Simulation summary

Compound & Symmetry & System & Theory & Result \\
\hline
Ru5NiSi6 & #12 & +2% strain applied along the [010] axis & vdW-DF-cx & N(E) within ~0.4 eV of E_F 0.427 states/eV per atom \\
Mg2Ta2O7 & Fd-3m & - & GGA-PBEsol & effective mass of electrons 0.46 mₑ \\